Calculated properties

Formula	Symmetry	System	Functional	Remark	Result
tetragonal TiFe₂Pd₉	P4/mmm, No. 123	-	r2SCAN+SOC	-	local orbital moment on Fe for spin quantisation along the c axis 0.067 Bohr magnetons; mL(Fe) with spins along the a direction 0.064 Bohr magnetons
monoclinic C₂H₆Ag₂N₁₂	C2/c, No. 15	mobile holes (h⁺)	r2SCAN+SOC	The undoped crystal's own electrons and holes change the coefficient by 10 μV/K or more up to 10¹⁸ per cm³ at 600 K and up to 10¹⁹ at 900 K, and the second set's often at heavier doping and lower temperature too. Those values hang on the gap, and on giving electrons and holes the same relaxation time. r2SCAN usually makes a gap too narrow. HSE06 gives these bands a gap of 1.70 eV	(S²σ/τ)_max at T = 300 K 5.0 ×10¹⁰ W/(m K² s); (S²σ/τ)_max at T = 600 K 9.7 ×10¹⁰ W/(m K² s); (S²σ/τ)_max at T = 900 K 13 ×10¹⁰ W/(m K² s)
trigonal YGaIrO₆	P3̄1c, No. 163	-	r2SCAN	-	total magnetic moment per atom 0.0 μ_B/atom
TaSb₂ (101̄) deposited on trigonal GeO₂ (101̄1)	-	-	r2SCAN+rVV10	-	interfacial dipole -0.60 eV
tetragonal ZnIn₈	I4/mmm, No. 139	-	r2SCAN	-	energy above the convex hull 63 meV per atom
Pu2(CN2)N2	P-3m1	-	r2SCAN	-	formation energy -1.1 eV atom⁻¹
tetragonal AgAl₅Te₈	P4̄2m, No. 111	-	r2SCAN+SOC	The undoped crystal's own electrons and holes change the coefficient by 10 μV/K or more up to 10¹⁸ per cm³ at 900 K, and the second set's often at heavier doping and lower temperature too. Those values hang on the gap, and on giving electrons and holes the same relaxation time. r2SCAN usually makes a gap too narrow. HSE06 gives these bands a gap of 1.63 eV	intrinsic carrier concentration ni at T = 600 K 5.9e+14 cm⁻³
monoclinic AuAlS₂	C2/c, No. 15	Mössbauer hyperfine parameters of 197Au	r2SCAN	-	Au quadrupole splitting -4.30 mm/s; electric field gradient (EFG) Vzz at gold nuclei -40.2 ×10²¹ V/m²; η of the EFG at Au 0.20